First-principles data

At the r2SCAN meta-GGA level, YZrInGa [P4mm, #99] (at the lattice parameters of ScZrInGa) shows an average nearest-neighbor distance ⟨dNN⟩ of 2.962 angstrom and a ⟨d⟩ from the Y site to its 12 NNs of 3.101 angstrom. According to r2SCAN meta-GGA, YSc2InN4 [P4/mmm] (+2% biaxial strain in the (001) plane, other dimensions held) has an average nearest-neighbor distance ⟨dNN⟩ of 2.334 angstrom, a distance from indium to the closest atom in its first coordination shell of 2.334 angstrom and a longest In–neighbour distance in the first coordination sphere of 2.376 angstrom. According to r²SCAN+D3(BJ), 1T-PdS2 (at the lattice parameters of PdSe2) has an average nearest-neighbor distance ⟨dNN⟩ of 2.446 angstrom and a ⟨d⟩ from the S site to its 3 NNs of 2.446 angstrom. According to r2SCAN meta-GGA, AuAl [P213] (on the lattice of PdAl) has an average nearest-neighbor distance ⟨dNN⟩ of 2.533 angstrom and a ⟨d⟩ from the Au site to its 13 NNs of 2.800 angstrom. At the r2SCAN meta-GGA level, LiIrAs2O6 [R3] (remark: doubtful: two programs disagree under PBEsol) shows an average nearest-neighbor distance ⟨dNN⟩ of 1.836 angstrom, a lattice parameter c of 16.45 angstrom and an average bond length from As to its 6 closest atoms of 2.192 angstrom. According to HSE06 hybrid DFT, Ba2InPO6 [Fm-3m] (+2.25% biaxial strain in the (001) plane, other dimensions held) has an average nearest-neighbor distance ⟨dNN⟩ of 2.020 angstrom, a distance from barium to the closest atom in its first coordination shell of 2.828 angstrom and a longest Ba–neighbour distance in the first coordination sphere of 2.855 angstrom. At the r2SCAN meta-GGA level, Bi2WO6 [Aea2, #41] (-2.25% axial strain along [010] at fixed cross-section) shows an average nearest-neighbor distance ⟨dNN⟩ of 1.981 angstrom and a longest O–neighbour distance in the first coordination sphere of 2.762 angstrom. At the r2SCAN meta-GGA level, In5GaAs6 [P31m, #157] (at the lattice parameters of In5GaP6) shows an average nearest-neighbor distance ⟨dNN⟩ of 2.477 angstrom and a ⟨d⟩ from the As site to its 4 NNs of 2.526 angstrom. According to r2SCAN meta-GGA, Cu2ZnSnS3Se [P1, #1] (+2% axial strain along [010] at fixed cross-section) has an average nearest-neighbor distance ⟨dNN⟩ of 2.352 angstrom, a distance from tin to the closest atom in its first coordination shell of 2.458 angstrom and a longest Sn–neighbour distance in the first coordination sphere of 2.557 angstrom. According to r2SCAN meta-GGA, HfPtNi2 [P4/mmm, #123] (at the lattice parameters of HfPtPd2) has an average nearest-neighbor distance ⟨dNN⟩ of 2.807 angstrom and a ⟨d⟩ from the Ni site to its 12 NNs of 2.821 angstrom. According to r2SCAN meta-GGA, Fr2RbH3 [I4/mmm] (-3% biaxial strain in the (100) plane, other dimensions held) has an average nearest-neighbor distance ⟨dNN⟩ of 2.997 angstrom, a distance from rubidium to the closest atom in its first coordination shell of 2.902 angstrom and a longest Rb–neighbour distance in the first coordination sphere of 3.137 angstrom. According to HSE06 hybrid DFT, wolframite-type NiMoO4 [P2/c] (+2.4% uniaxial strain along [100], other dimensions held) (remark: not the ground state) has an average nearest-neighbor distance ⟨dNN⟩ of 1.855 angstrom, a distance from oxygen to the closest atom in its first coordination shell of 1.774 angstrom and a longest O–neighbour distance in the first coordination sphere of 2.168 angstrom. At the r2SCAN meta-GGA level, Hf3SiO8 [P-43m, #215] (at the lattice parameters of Hf3GeO8) shows an average nearest-neighbor distance ⟨dNN⟩ of 1.903 angstrom and a ⟨d⟩ from the Si site to its 4 NNs of 1.679 angstrom. At the r2SCAN meta-GGA level, Ti4Pt4Pb3Si [Amm2, #38] (at the lattice parameters of Ti4Pt4Ge3Si) shows an average nearest-neighbor distance ⟨dNN⟩ of 2.502 angstrom and a ⟨d⟩ from the Pb site to its 4 NNs of 2.621 angstrom. According to GGA-PBEsol, La4Ag2O [I4/mmm, #139] (at the lattice parameters of La4Cu2O) has an average nearest-neighbor distance ⟨dNN⟩ of 2.567 angstrom and a ⟨d⟩ from the Ag site to its 5 NNs of 2.995 angstrom. At the r2SCAN meta-GGA level, SnPb3STeSe2 [Pmm2] (+2% uniaxial strain along [100], other dimensions held) shows an average nearest-neighbor distance ⟨dNN⟩ of 2.921 angstrom, a distance from selenium to the closest atom in its first coordination shell of 2.987 angstrom and a longest Se–neighbour distance in the first coordination sphere of 3.342 angstrom. According to r²SCAN+D3(BJ), Ti2SnSe6 [P-3m1, #164] (at the lattice parameters of Hf2SnSe6) has an average nearest-neighbor distance ⟨dNN⟩ of 2.638 angstrom and a ⟨d⟩ from the Ti site to its 6 NNs of 2.606 angstrom. According to r2SCAN meta-GGA, WNi3Cu2 [P4/mmm, #123] (at the lattice parameters of WNi3Zn2) has an average nearest-neighbor distance ⟨dNN⟩ of 2.514 angstrom and a ⟨d⟩ from the Cu site to its 12 NNs of 2.553 angstrom. According to r2SCAN meta-GGA, ordered Cd0.25Zn0.75Se0.25Te0.75 [Amm2, #38] (+1% biaxial strain parallel to (010), zero out-of-plane strain) has an average nearest-neighbor distance ⟨dNN⟩ of 2.594 angstrom, a distance from cadmium to the closest atom in its first coordination shell of 2.683 angstrom and a longest Cd–neighbour distance in the first coordination sphere of 2.826 angstrom. At the HSE06 hybrid DFT level, CdSO4 [Pmn2_1, #31] (at the lattice parameters of MgSO4) shows an average nearest-neighbor distance ⟨dNN⟩ of 1.572 angstrom and a ⟨d⟩ from the Cd site to its 6 NNs of 2.238 angstrom. At the r2SCAN meta-GGA level, InGa4Sb5 [R3m] (+2.4% biaxial strain in the (0001) plane, other dimensions held) shows an average nearest-neighbor distance ⟨dNN⟩ of 2.696 angstrom, a distance from gallium to the closest atom in its first coordination shell of 2.672 angstrom and a longest Ga–neighbour distance in the first coordination sphere of 2.732 angstrom. According to HSE06 hybrid DFT, TlBiS2 [R3m, #160] (at the lattice parameters of TlBiSe2) has an average nearest-neighbor distance ⟨dNN⟩ of 2.911 angstrom and an average S-site bond length (first coordination sphere) of 2.946 angstrom. According to r2SCAN meta-GGA, LaIn2BiTe4 [P2/m, #10] (+3.6% biaxial strain parallel to (001), zero out-of-plane strain) has an average nearest-neighbor distance ⟨dNN⟩ of 3.309 angstrom, a distance from tellurium to the closest atom in its first coordination shell of 3.240 angstrom and a longest Te–neighbour distance in the first coordination sphere of 3.524 angstrom. At the r2SCAN meta-GGA level, YHgO6I [P312, #149] (at the lattice parameters of AcHgO6I) shows an average nearest-neighbor distance ⟨dNN⟩ of 2.038 angstrom and a ⟨d⟩ from the Y site to its 6 NNs of 2.454 angstrom.